1. tetragonal Ga$_2$InAsSb$_2$ [I$\bar{4}$m2]: PBE+D3(BJ) average DOS within approximately ±0.2 eV of the Fermi level 0.384 states/eV per atom
2. WIrO4 [Cmmm], (010) surface, 6.7 Å film: PBEsol average DOS within approximately ±0.2 eV of the Fermi level 0.803 states/eV per atom